First-principles data

## Li7BiTe2 (space group Immm)
r2SCAN+rVV10 results
volume per atom: 21 A^3/atom

## SrBeGeO4 (space group P63), (0001) surface
r²SCAN results
remark: perhaps lowered by a distortion
γ_surf: 1.3 J m⁻²